Computed values

Formula	Space group	measured	Method	Aggregate shear modulus [GPa]	Young's modulus of a randomly oriented polycrystal [GPa]	Orientation-averaged Poisson's ratio	Stiffness matrix element C11 [GPa]	Stiffness matrix element C12 [GPa]	Stiffness matrix element C13 [GPa]
wulfenite (PbMoO4)	-	shear modulus 24.5 GPa (wulfenite, single crystal, 298 K, isotropic average), Young's modulus 66 GPa, Poisson's ratio 0.35, C11 109 GPa (wulfenite, 298 K), C12 68 GPa (wulfenite, 298 K), C13 53 GPa (wulfenite, 298 K)	vdW-DF3-opt2	26.8	71.7	0.338	112	69.0	53.2
Bi12SiO20	#197	shear modulus 33 GPa, Young's modulus 84 GPa, Poisson's ratio 0.28, C11 129.8 GPa, C12 29.7 GPa (cubic, single crystal, 298 K)	vdW-DF3-opt2	34.1	86.6	0.271	128	30.2	30.2